We ran r2SCAN+rVV10 on NbSTe in P3m1 and found that its cell volume per atom is 23.6 A^3/atom.
We ran PBEsol on ordered RbCl0.25Br0.75 in Pm-3m, #221 (+2.4% [110] uniaxial strain) and found that its cell volume per atom is 39.2 A^3/atom.
We ran vdW-DF-C09 on ordered Mg0.5Zn1.5Pd in P6/mmm, #191 and found that its cell volume per atom is 15.7 A^3/atom.
We ran r2SCAN on GaZr2N in Cm, #8 and found that its cell volume per atom is 16.2 A^3/atom.
We ran AM05 on Sn3O4 (tritin tetraoxide) in Pbam, #55 (remark: doubtful: it relaxed to a cell whose proportions differ from the given one's by over 8%) and found that its cell volume per atom is 15.9 A^3/atom.
When RuNbZr in I4mm, #107 is calculated with HISS, the cell volume per atom is 17.5 A^3/atom.
We ran r2SCAN on CrV3 in Fm-3m, #225 and found that its cell volume per atom is 12.7 A^3/atom.
When KNaSn2Bi2 in P4mm is calculated with vdW-DF2, the cell volume per atom is 41.8 A^3/atom.
When BeAl2SiAs4 in I-42m is calculated with PET-OMat-S (machine-learned potential), the cell volume per atom is 21.5 A^3/atom.
When GaCu3Sc2 in R-3m, #166 is calculated with PET-OMat-S (machine-learned potential), the cell volume per atom is 15.6 A^3/atom.
When CeIrCoO6 in P312 is calculated with r2SCAN, the cell volume per atom is 11.9 A^3/atom.
We ran r2SCAN on MoTa4 in R-3m, #166 and found that its cell volume per atom is 17.5 A^3/atom.
We ran PET-OMat-S (machine-learned potential) on PtScMg in Cmcm, #63 (ε_biax = -1.5% in the (001) plane) and found that its cell volume per atom is 18.6 A^3/atom.
We ran MS-PBEl on TaMoCo4 in F-43m (remark: doubtful: a missing or small moment may come from starting with too little spin, or none) and found that its cell volume per atom is 12.0 A^3/atom.
We ran r2SCAN+SOC on Si5CGe4 in I-4m2, #119 (pressurized to 3 GPa) and found that its cell volume per atom is 18.2 A^3/atom.
When FeCo4Ga3 in P4/mmm is calculated with MACE-MPA-0 (machine-learned potential), the cell volume per atom is 11.9 A^3/atom.